Simulation summary

Within DFT-HSE06, Cl incorporated on the N sublattice (ClN) in sinoite (Si2ON2) is found to have a distance from the Cl atom to its nearest neighbour, Si (charge -2) of 2.52 Å and a displacement of the Cl atom from the lattice site (charge -2) of 2.23 Å.